We ran r²SCAN on an In atom (bonded to 4 O; 2.90 Å from the defect) at an O vacancy holding one H (charge +1; as H on metal; the missing O was bonded to 3 In and 1 Zn; nearest metals In at 1.8 Å, In at 2.5 Å, In at 2.8 Å, In at 2.9 Å and Zn at 3.0 Å) in underdense amorphous InGaZnO4 of density 5.53 g/cm³ (remark: such values missed their lab check, which had only other elements; a learned potential made the glass) and found that its quadrupole coupling C_Q of ¹¹⁵In is 187 MHz and its field-gradient asymmetry η is 0.24.